Compound	Space group	System	Theory	Remark	Defect formation energy [eV]
monoclinic Sn2Si4C5Ge	P2	neutral C_Ge center, pure-element reservoirs, 48-atom supercell	LDA	doubtful: it includes the strain energy of another functional's geometry	-1.3
hexagonal Zr3N2S	P6_3/mmc	neutral N_i center, pure-element reservoirs, 48-atom supercell	r2SCAN+rVV10	-	1.8
Zr2TiGe2	P4/mbm	neutral Ti vacancy, 30-atom cell, from the pure elements	SevenNet-l3i5 (machine-learned potential)	-	1.9
Cd3SnS4	P4/mmm	neutral S vacancy (next to 5 Cd and 1 Sn), 32-atom cell, from the pure elements	LDA	doubtful: it includes the strain energy of another functional's geometry	2.6